- YInN2 (I4/mmm): GGA-PBE mass per unit volume 6.877 g/cm^3, ⟨dNN⟩ 2.357 angstrom, unit cell dimension a 4.849 angstrom, unit-cell edge length c 19.04 angstrom
- HfSn3S8 (P-3m1): PBE+D3(BJ) mass per unit volume 4.894 g/cm^3, ⟨dNN⟩ 2.567 angstrom, unit cell dimension a 7.314 angstrom, unit-cell edge length c 5.794 angstrom, ⟨dNN⟩ (S site, 3-fold coordination) 2.577 angstrom
- Cu2InGaO4 (P2/m): r²SCAN mass per unit volume 6.325 g/cm^3, ⟨dNN⟩ 1.900 angstrom, unit cell dimension a 5.469 angstrom, b-axis lattice constant 3.136 angstrom, unit-cell edge length c 6.043 angstrom, conventional unit-cell parameter β 107.9 degrees
- Sn6SiC5 (Cm): r²SCAN mass per unit volume 5.943 g/cm^3, ⟨dNN⟩ 2.006 angstrom, unit cell dimension a 14.48 angstrom, b-axis lattice constant 3.264 angstrom, unit-cell edge length c 10.48 angstrom, conventional unit-cell parameter β 115.4 degrees
- K3TeF (Pm-3m), -2.4% (001) biaxial strain: GGA-PBEsol mass per unit volume 3.192 g/cm^3, ⟨dNN⟩ 2.778 angstrom, shortest F–X distance (X in the first shell) 2.548 angstrom, longest F–X distance (X = first-shell neighbor) 2.642 angstrom, lattice strain Δd/d0 of the (001) planes 1.203 %
- Ga3Al3NSb5 (P3m1): LDA mass per unit volume 4.968 g/cm^3, ⟨dNN⟩ 2.451 angstrom, unit cell dimension a 4.162 angstrom, unit-cell edge length c 20.34 angstrom, ⟨dNN⟩ (N site, 4-fold coordination) 2.287 angstrom
- InGaAsP (Cm): GGA-PBEsol mass per unit volume 5.018 g/cm^3, ⟨dNN⟩ 2.439 angstrom, unit cell dimension a 13.57 angstrom, b-axis lattice constant 4.075 angstrom, unit-cell edge length c 7.062 angstrom, conventional unit-cell parameter β 99.98 degrees
- Pb3HfTi2O9 (P4mm): GGA-PBE mass per unit volume 8.164 g/cm^3, ⟨dNN⟩ 2.035 angstrom, unit cell dimension a 3.924 angstrom, ⟨dNN⟩ (Hf site, 5-fold coordination) 2.028 angstrom